Task: estimate the r²SCAN result for Ca$_{2}$La$_{2}$RhPt$_{2}$ intermetallic in C2/m.
Answer: Drude plasma frequency 3.15 eV, root-mean-square Fermi velocity 4.17 ×10⁵ m/s, ρλ 22.3 ×10⁻¹⁶ Ω m², plasma frequency along the direction where it is lowest 2.96 eV, largest principal value of ω$_{p}$ 3.47 eV and product of resistivity and electron mean free path along the most favourable axis 18.5 ×10⁻¹⁶ Ω m²

Q: What does r²SCAN give for magnesium palladium phosphide (MgPd$_{5}$P) in P4/mmm?
A: The Drude plasma frequency is 4.23 eV, the root-mean-square Fermi velocity is 6.41 ×10⁵ m/s, the ρλ is 18.4 ×10⁻¹⁶ Ω m², the plasma frequency along the direction where it is lowest is 3.89 eV, the largest principal value of ω$_{p}$ is 4.85 eV and the product of resistivity and electron mean free path along the most favourable axis is 13.7 ×10⁻¹⁶ Ω m².

Q: What does r²SCAN give for lanthanum titanium arsenide (La$_{3}$TiAs$_{5}$) in P6$_{3}$/mcm?
A: The Drude plasma frequency is 3.31 eV, the root-mean-square Fermi velocity is 6.59 ×10⁵ m/s, the ρλ is 34.7 ×10⁻¹⁶ Ω m², the plasma frequency along the direction where it is lowest is 1.75 eV, the largest principal value of ω$_{p}$ is 5.18 eV and the product of resistivity and electron mean free path along the most favourable axis is 17.1 ×10⁻¹⁶ Ω m².

Q: What does r²SCAN give for Co3Ni12Pt in P4/mmm?
A: The Drude plasma frequency is 5.81 eV, the root-mean-square Fermi velocity is 3.66 ×10⁵ m/s, the ρλ is 7.50 ×10⁻¹⁶ Ω m², the plasma frequency along the direction where it is lowest is 5.76 eV, the largest principal value of ω$_{p}$ is 5.83 eV and the product of resistivity and electron mean free path along the most favourable axis is 7.35 ×10⁻¹⁶ Ω m².

Task: estimate the r²SCAN result for MgNi4Cu in F-43m.
Answer: Drude plasma frequency 4.48 eV, root-mean-square Fermi velocity 3.93 ×10⁵ m/s, ρλ 10.5 ×10⁻¹⁶ Ω m² and spin polarization of the current 8 %

Q: What does r²SCAN give for scandium palladium sulfide (ScPd$_{5}$S) in P4/mmm?
A: The Drude plasma frequency is 2.81 eV, the root-mean-square Fermi velocity is 2.82 ×10⁵ m/s, the ρλ is 20.5 ×10⁻¹⁶ Ω m², the plasma frequency along the direction where it is lowest is 2.66 eV, the largest principal value of ω$_{p}$ is 3.08 eV and the product of resistivity and electron mean free path along the most favourable axis is 20.1 ×10⁻¹⁶ Ω m².

Q: What does r²SCAN give for Y2Pd3AlGe4 in P-4m2?
A: The Drude plasma frequency is 4.03 eV, the root-mean-square Fermi velocity is 7.42 ×10⁵ m/s, the ρλ is 23.1 ×10⁻¹⁶ Ω m², the plasma frequency along the direction where it is lowest is 2.06 eV, the largest principal value of ω$_{p}$ is 4.72 eV and the product of resistivity and electron mean free path along the most favourable axis is 17.3 ×10⁻¹⁶ Ω m².

Q: What does r²SCAN give for Hf2MnCoIr2Al2 in P-4m2?
A: The Drude plasma frequency is 2.60 eV, the root-mean-square Fermi velocity is 3.73 ×10⁵ m/s, the ρλ is 32.4 ×10⁻¹⁶ Ω m², the plasma frequency along the direction where it is lowest is 2.59 eV, the largest principal value of ω$_{p}$ is 2.60 eV and the product of resistivity and electron mean free path along the most favourable axis is 32.3 ×10⁻¹⁶ Ω m².

Task: estimate the r²SCAN result for Hf$_{3}$CPN in P$\bar{3}$m1.
Answer: Drude plasma frequency 3.36 eV, root-mean-square Fermi velocity 4.98 ×10⁵ m/s, ρλ 22.5 ×10⁻¹⁶ Ω m², plasma frequency along the direction where it is lowest 1.68 eV, largest principal value of ω$_{p}$ 3.94 eV and product of resistivity and electron mean free path along the most favourable axis 16.4 ×10⁻¹⁶ Ω m²

Task: estimate the r²SCAN result for Mn$_{3}$RhPt$_{4}$ intermetallic in Cmmm.
Answer: Drude plasma frequency 4.32 eV, root-mean-square Fermi velocity 4.16 ×10⁵ m/s, ρλ 12.6 ×10⁻¹⁶ Ω m², plasma frequency along the direction where it is lowest 4.06 eV, largest principal value of ω$_{p}$ 4.71 eV and product of resistivity and electron mean free path along the most favourable axis 11.2 ×10⁻¹⁶ Ω m²

Q: What does r²SCAN give for ZrCu2Al4 in P21/m?
A: The Drude plasma frequency is 2.71 eV, the root-mean-square Fermi velocity is 5.25 ×10⁵ m/s, the ρλ is 37.4 ×10⁻¹⁶ Ω m², the plasma frequency along the direction where it is lowest is 2.43 eV, the largest principal value of ω$_{p}$ is 3.09 eV and the product of resistivity and electron mean free path along the most favourable axis is 30.8 ×10⁻¹⁶ Ω m².

Q: What does r²SCAN give for Au$_{2}$AgSn intermetallic in Fm$\bar{3}$m?
A: The Drude plasma frequency is 5.98 eV, the root-mean-square Fermi velocity is 10.9 ×10⁵ m/s and the ρλ is 16.7 ×10⁻¹⁶ Ω m².

Task: estimate the r2SCAN+rVV10 result for calcium actinium tin nitride (Ca$_{2}$AcSnN) in P4/mmm.
Answer: Drude plasma frequency 0.88 eV, root-mean-square Fermi velocity 5.55 ×10⁵ m/s, ρλ 381 ×10⁻¹⁶ Ω m², plasma frequency along the direction where it is lowest 0.39 eV, largest principal value of ω$_{p}$ 1.04 eV and product of resistivity and electron mean free path along the most favourable axis 280 ×10⁻¹⁶ Ω m²

Task: estimate the r²SCAN result for CaMg$_{6}$Cu$_{6}$ intermetallic in Immm.
Answer: Drude plasma frequency 5.72 eV, root-mean-square Fermi velocity 7.16 ×10⁵ m/s, ρλ 11.6 ×10⁻¹⁶ Ω m², plasma frequency along the direction where it is lowest 5.59 eV, largest principal value of ω$_{p}$ 5.87 eV and product of resistivity and electron mean free path along the most favourable axis 11.1 ×10⁻¹⁶ Ω m²

Q: What does r²SCAN give for ZrRuPtIn in F-43m?
A: The Drude plasma frequency is 3.80 eV, the root-mean-square Fermi velocity is 5.03 ×10⁵ m/s and the ρλ is 17.8 ×10⁻¹⁶ Ω m².

Task: estimate the r²SCAN result for W$_{2}$Co$_{3}$Ir$_{3}$ intermetallic in Pm.
Answer: Drude plasma frequency 2.30 eV, root-mean-square Fermi velocity 2.27 ×10⁵ m/s, ρλ 25.1 ×10⁻¹⁶ Ω m², plasma frequency along the direction where it is lowest 2.09 eV, largest principal value of ω$_{p}$ 2.51 eV and product of resistivity and electron mean free path along the most favourable axis 20.8 ×10⁻¹⁶ Ω m²